| formula | case | functional | remark | result |
|---|---|---|---|---|
| amorphous InGaZnO4 of low density (5.24 g/cm³) | O atom (bonded to 1 In, 1 Ga and 1 Zn at 1.80 to 2.17 Å) (the higher in coupling of 2 such), defect-free, quenched sample 6 | HSE06 on r2SCAN geometries | such values missed their lab check; a learned potential made the glass | ¹⁷O quadrupolar coupling constant C_Q 5.62 MHz |
| amorphous SiO<sub>2</sub> surface with an OH density of 4.1 nm⁻² | reaction O-H* + MoCl5 → O-MoCl4* + HCl at a full inhibitor layer of pinacolborane (bound by HBpin + H* → BC6H12O2* + H2; 2.8 per nm²), 1.45 nm² supercell, gas pressure 10 Pa | transition-state theory on rev-vdW-DF2//r2SCAN+rVV10 | not checked against measurements; one patch of a glass that a learned potential made; the reference layer relaxed to a lower form; the slab has a lower form; with estimated vibrations | log10 of the net rate per site in s⁻¹ at 250 °C, ignoring competing reactions -19.8; log10 of the net rate per site in s⁻¹ at 400 °C, ignoring competing reactions -15.6; log10 of the net rate per site in s⁻¹ at 550 °C, ignoring competing reactions -12.8 |